Simulation summary

Crystal	Symmetry	Functional	Remark	Result
CuInSeS	Cc	DFT-r2SCAN	doubtful: the gap is so narrow that the bands may be inverted	electron band mass 0.06 mₑ
Ba3Zn2Sn2	C2/m	DFT-PBEsol	-	DOS within ~0.4 eV of EF 0.671 states/eV per atom